Simulation summary

Ag6BiSbS4Se4 [P1, no. 1] by DFT (LDA) (remark: doubtful: it includes the strain energy of another functional's geometry) → ΔH_mix relative to Ag3SbS2Se2 (C2) and Ag3BiS2Se2 (C2) 7.924 meV/atom